First-principles data

When layered hexagonal MgMoN2 is calculated with PBEsol+U, the theoretical widest gap near the Fermi level is 0.520 eV and the theoretical gap between filled and empty levels is 0.520 eV.
When a substitutional F impurity at the O site in CoMgO3 in R-3, no. 148 (1 in 24) is calculated with r2SCANh (remark: doubtful: the cells may differ in a second way, such as a distortion that only some of them made, so their differences needn't come from the stated change), the theoretical widest gap near the Fermi level is 1.740 eV and the theoretical gap between filled and empty levels is 1.740 eV.